Computed values

[r2SCAN+rVV10] KYTe2 in R-3m: net moment = 0.00 μB/atom
[HSE] Zn2Cu2SiS2Cl2 in I-4m2, No. 119: net moment = 0.00 μB/atom
[r2SCAN+rVV10] RbGaO2 in Pbca: net moment = 0.00 μB/atom
[r2SCAN+rVV10] SnRb2Te4 in P21/c, No. 14: net moment = 0.00 μB/atom
[revTPSS] half-Heusler RuZrTe: net moment = 0.00 μB/atom
[r2SCAN+rVV10] AlLiF4 in P21/c, No. 14: net moment = 0.00 μB/atom
[r2SCAN+rVV10] Ta5Sb3As in Cm, No. 8: net moment = 0.00 μB/atom
[r²SCAN] VCoP in F-43m: net moment = 0.33 μB/atom